When IrMg₂Li [Fm3̄m] is calculated with r2SCAN, the absorption cross section per particle volume (C_abs/V) for a small sphere immersed in water, 400 to 700 nm is 20 μm²/μm³ and the absorption cross section per particle volume (C_abs/V) for a small sphere immersed in water, 700 to 1350 nm is 4.3 μm²/μm³.